Computed values

substitutional Ni on Al sites at the Σ3 (112)[11̄0] STGB in CsCl-structured NiAl (1.24 solute atoms per nm²) was studied in RPBE (remark: not checked against measurements), where its segregation energy from the same sort of site in bulk NiAl (negative if bound) (most stable site) equals -0.40 eV.